DFT results

HSE03 predicts that TiWN (No. 129) has a mean density of states in a window of roughly ±0.2 eV centred on EF of 0.526 states/eV per atom, a Voigt–Reuss–Hill shear modulus of 141.5 GPa, an aggregate Young's modulus Y (VRH) of 364.0 GPa, an elastic modulus C11 of 465.2 GPa, an elastic modulus C12 of 109.1 GPa and an elastic modulus C13 of 227.2 GPa.
r²SCAN predicts that LiMgIr4Sn4 (No. 25) (+1.5% biaxial strain in the (001) plane) has a mean density of states in a window of roughly ±0.2 eV centred on EF of 0.415 states/eV per atom and an average in-plane stress (tensile positive) of 2.730 GPa.
HSE12s predicts that CoPt5Si3 (I-4m2) has a mean density of states in a window of roughly ±0.2 eV centred on EF of 0.124 states/eV per atom.
GGA-PBEsol gives BiSb3S3Te3 (No. 44) (at 2 GPa) a mean density of states in a window of roughly ±0.2 eV centred on EF of 0.510 states/eV per atom.
HSE gives ScCo2Ga (No. 63) a mean density of states in a window of roughly ±0.2 eV centred on EF of 0.208 states/eV per atom, a spin polarization ratio near the Fermi energy of 53.31 % and a largest atomic spin magnetic moment of 1.573 μB.
r²SCAN gives Fe3AlB4 (No. 47) a mean density of states in a window of roughly ±0.2 eV centred on EF of 0.259 states/eV per atom, a spin polarization ratio near the Fermi energy of -12.64 % and a largest atomic spin magnetic moment of 1.532 μB.
vdW-DF predicts that Pd2Si (No. 194) (at 5 GPa) has a mean density of states in a window of roughly ±0.2 eV centred on EF of 0.427 states/eV per atom.
BEEF-vdW gives Nb5MnPt4 (P4/mmm) (on the lattice of Nb5MnRh4) a mean density of states in a window of roughly ±0.2 eV centred on EF of 0.897 states/eV per atom.
HSE gives ordered Hf0.5Zr0.5Rh2 (No. 216) a mean density of states in a window of roughly ±0.2 eV centred on EF of 0.837 states/eV per atom.
LDA predicts that Mn3Pd4 (No. 12) (remark: not the ground state) has a mean density of states in a window of roughly ±0.2 eV centred on EF of 0.664 states/eV per atom, a spin polarization ratio near the Fermi energy of -39.28 % and a largest atomic spin magnetic moment of 3.726 μB.
OFR2 gives LuPo (No. 225) a mean density of states in a window of roughly ±0.2 eV centred on EF of 0.654 states/eV per atom and an average electron speed at the Fermi level of 7.026 10⁵ m/s.
vdW-DF2 predicts that Ti4PdCu (No. 65) has a mean density of states in a window of roughly ±0.2 eV centred on EF of 0.617 states/eV per atom and a relative energy E_rel (reference: P4/mmm structure) of -2.43 meV per atom.